Calculated properties

At the HSE06 level, C<sub>2</sub>Cu<sub>3</sub>GaLa<sub>2</sub>Os<sub>4</sub> in I4mm (remark: doubtful: the cell and its end members may not have kept one structure) shows a ΔH<sub>mix</sub> relative to LaOs<sub>2</sub>Ga<sub>2</sub>C (P4/mmm) and LaOs<sub>2</sub>Cu<sub>2</sub>C (P4/mmm) of -40.61 meV atom⁻¹.

At the PET-MAD-S 1.6 (machine-learned potential) level, C<sub>2</sub>CuGa<sub>3</sub>La<sub>2</sub>Os<sub>4</sub> in I4mm (remark: doubtful: the cell and its end members may not have kept one structure) shows a ΔH<sub>mix</sub> relative to LaOs<sub>2</sub>Ga<sub>2</sub>C (P4/mmm) and LaOs<sub>2</sub>Cu<sub>2</sub>C (P4/mmm) of -29.80 meV atom⁻¹.